DFT results

[r2SCAN] BaGaAl₃ (I4mm): unscreened plasma energy of free electrons = 3.70 eV, least unscreened plasma energy over polarisations = 2.28 eV, lowest plasmon = 12.14 eV, sunlight absorbed by an opaque piece = 41 %, daylight through a 10 nm film = 13 %, width of hyperbolic range = 0.07 eV
[r2SCAN] LaPdCuAl₅ (Imm2): unscreened plasma energy of free electrons = 4.48 eV, least unscreened plasma energy over polarisations = 4.03 eV, lowest plasmon = 14.41 eV, sunlight absorbed by an opaque piece = 40 %, daylight through a 10 nm film = 15 %, width of hyperbolic range = 0.00 eV